According to B3PW91, HgCd₅S₂Se₄ (P1, No. 1) (remark: doubtful: it includes the strain energy of another functional's geometry) has an energy of mixing from Cd3SSe2 and Hg3SSe2 in the Cc structure of 3.421 meV/atom.
At the PBEsol level, Cd3Hg3S2Se4 (P1) shows an energy of mixing from Cd3SSe2 and Hg3SSe2 in the Cc structure of 1.025 meV/atom.